Q: What does DFT (PBEsol) give for tetragonal AgBO$_4$Zn$_2$ [I$\bar{4}$2m]?
A: The m$_h$* (harmonic average over directions) is 1.420 m0, the arithmetic mean of the Voigt and Reuss shear moduli is 45.25 GPa, the E$_{VRH}$ is 124.2 GPa, the elastic stiffness coefficient c$_{11}$ is 234.3 GPa and the elastic stiffness coefficient c$_{12}$ is 161.4 GPa.

Q: What does HISS give for TiVO4 [P-1] (remark: doubtful)?
A: The calculated largest energy gap near the Fermi level is 3.956 eV.

Task: estimate the HSE06 hybrid DFT result for the (110) face of cubic AgAuSn [F$\bar{4}$3m] (film thickness 13.6 Å).
Answer: electronic density of states near the Fermi level (within about 0.2 eV) 0.376 states/eV per atom

Q: What does DFT (PBEsol) give for an Au$_{Pt}$ center (next to 8 Al, 1 Cu, 4 Ni and 1 Pt) in monoclinic Al$_6$CuNi$_3$Pt$_2$ [Cm] (on 1 of 6 sublattice sites)?
A: The electronic density of states near the Fermi level (within about 0.4 eV) is 0.296 states/eV per atom.

Task: estimate the r2SCAN meta-GGA result for a thin film exposing the (001) face of V$_2$W$_5$ (≈14-Å-thick layer, film plane {310} in the underlying cubic frame, outermost W exchanged for Ta).
Answer: work function φ 3.73 eV

Task: estimate the SG4 result for the (100) face of orthorhombic CdPb$_3$S$_4$ [Imm2] (film thickness 10.1 Å).
Answer: E$_{vac}$ − E$_{VBM}$ 4.80 eV

Task: estimate the DFT-LDA result for the (100) surface of Zr3SnN [Cmcm] (6.9 Å film).
Answer: work function φ 3.61 eV

Q: What does Stillinger-Weber (force field) give for the (11$\bar{2}$0) face of rhombohedral Cd$_3$S$_4$Zn [R3m] (film thickness 10.1 Å)?
A: The surface energy per unit area is 0.95 J/m^2.

Task: estimate the DFT (PBEsol) result for tetragonal Mg$_2$Pb$_{10}$S$_3$Se$_6$Te$_3$ [I4/mmm].
Answer: ΔE$_f$ -0.55 eV per atom

Q: What does HSE06 hybrid DFT give for the (11-20) surface of MgCd3STe3 [P3m1] (8.9 Å film)?
A: The calculated band gap is 2.56 eV.

Task: estimate the r2SCAN meta-GGA result for the (110) face of tetragonal AuIn$_3$Zr$_4$ [P4/mmm] (film thickness 8.8 Å).
Answer: average nearest-neighbor distance 3.026 Å, distance between the top and bottom atomic planes of the slab 6.912 Å and minimum distance between any two atoms 2.895 Å

Q: What does DFT (PBEsol) give for the (110) face of cubic FeRuScZr [F$\bar{4}$3m] (film thickness 4.5 Å)?
A: The work function φ is 3.68 eV.

Q: What does DFT (PBEsol) give for a Re$_{Mo}$ center in cubic Fe$_4$MoTa [F$\bar{4}$3m] (on 1 of 4 sublattice sites)?
A: The substitution energy E$_{sub}$ is -0.05 eV.

Q: What does DFT-LDA give for the (100) surface of Bi2O2S [Pnnm] (3.8 Å film)?
A: The CBM depth below vacuum is 3.82 eV.

Q: What does rev-vdW-DF2 give for the (110) surface of SrRhAuGa2 [P4/nmm] (8.7 Å film) (remark: doubtful)?
A: The electronic density of states near the Fermi level (within about 0.2 eV) is 0.452 states/eV per atom.

Task: estimate the DFT (PBEsol) result for YbPdTl [P31m] (remark: doubtful: the average over energy may be far from the value at the Fermi level itself, and can even change the other way).
Answer: electronic density of states near the Fermi level (within about 0.4 eV) 3.834 states/eV per atom